{"compound": "rhombohedral NbLiO3", "space_group": "R3c, rhombohedral", "system": "LiNbO3-type structure, in hydrostatic tension", "method": "r2SCAN", "remark": "past the first instability in r2SCAN", "σ_hyd (tensile, mean linear strain 4.5%) [GPa]": 9.20, "σ_hyd (tensile, mean linear strain 5%) [GPa]": 9.33, "σ_hyd (tensile, mean linear strain 5.5%) [GPa]": 9.40, "σ_hyd (tensile, mean linear strain 6%) [GPa]": 9.43, "σ_hyd (tensile, mean linear strain 7%) [GPa]": 9.08, "σ_hyd (tensile, mean linear strain 8%) [GPa]": 8.83}
{"compound": "AlCl on the (111) surface of copper", "method": "optB88-vdW//rev-vdW-DF2", "remark": "the same calculation in rev-vdW-DF2 missed its lab check on binding energies", "harmonic-oscillator adsorption free energy at 10 Pa, 200 °C [eV]": -0.94, "harmonic-oscillator adsorption free energy at 10 Pa, 300 °C [eV]": -0.71, "harmonic-oscillator adsorption free energy at 10 Pa, 400 °C [eV]": -0.49}
{"compound": "amorphous InGaZnO4 of low density (5.24 g/cm³)", "system": "O atom (bonded to 2 In, 1 Ga and 1 Zn at 1.87 to 2.43 Å), defect-free, quenched sample 4", "method": "HSE06 on r²SCAN geometries", "remark": "such values missed their lab check; a learned potential made the glass", "nuclear quadrupole coupling constant C_Q of ¹⁷O [MHz]": -2.46}
{"compound": "Hf2Si", "space_group": "I4/mcm", "system": "jump of one host Hf atom into a neighboring Hf vacancy, 3.11 Å jump with fractional vector 0.19, -0.19, -0.5", "method": "r2SCAN", "remark": "not checked against measurements", "forward hop barrier [eV]": 1.93}
{"compound": "cubic AlRu", "space_group": "Pm-3m, cubic", "system": "O_i, ground-state configuration, O adjacent to 2 Al and 4 Ru, O2 gas as the O reservoir", "method": "PBEsol on rescaled r²SCAN geometries", "remark": "not checked against measurements", "dissolution energy neglecting zero-point vibrations [eV]": -0.78, "heat of solution with the ZPE correction calculated in r2SCAN [eV]": -0.74}
{"compound": "ALD surface step CoCl* + H* → Co* + HCl* on the Al/Co-terminated CoAl(110) slab", "method": "harmonic transition-state theory on r²SCAN+rVV10//rev-vdW-DF2", "remark": "the same calculation in rev-vdW-DF2 missed its lab check on barriers; the energy of spin polarization is rev-vdW-DF2's; the program warned about an electronic state; may be too high, as its change with spin is borrowed; no saddle was found on the path; the slab's lower magnetic state isn't used", "base-10 logarithm of the per-site forward rate constant in s⁻¹ at 200 °C and unit coverages": -10.2, "base-10 logarithm of the per-site forward rate constant in s⁻¹ at 300 °C and unit coverages": -5.9, "base-10 logarithm of the per-site forward rate constant in s⁻¹ at 400 °C and unit coverages": -2.8}
{"compound": "am-SiO2 with a surface concentration of 4.1 Si-CH3 moieties per nm²", "system": "Hf atom (in a molecule with no bond to the surface; bonded to 3 N and 5 C) of intact adsorbed HfCp(NMe2)3, surface coverage 0.69 nm⁻²", "method": "r²SCAN ΔSCF on r²SCAN+rVV10 geometries", "remark": "not checked against measurements; one small patch, and a learned potential made the glass; less sure for a transition metal in a compound", "ΔBE(Hf 4f7/2) relative to Hf bonded to 3 N and 5 C in HfCp(NMe2)3(g) [eV]": -0.63, "initial-state part of the Hf 4f7/2 shift (relative to Hf bonded to 3 N and 5 C in gaseous HfCp(NMe2)3) [eV]": -0.06, "final-state (screening) part of the Hf 4f7/2 shift (relative to Hf bonded to 3 N and 5 C in gaseous HfCp(NMe2)3) [eV]": -0.57}
{"compound": "added Y atom in a-Ti37Al27C36", "system": "initially placed in the largest voids and relaxed, averaged over sites", "method": "RPBE on r²SCAN geometries", "remark": "the same calculation in r2SCAN missed its lab check; a learned potential made the glass; some hops don't start from their lowest state; single hops understate the barrier to diffusion", "single-hop diffusion barrier, easiest hop [eV]": 1.70, "solution energy at the saddle point of the lowest-barrier hop, relative to bulk Y [eV]": 1.62}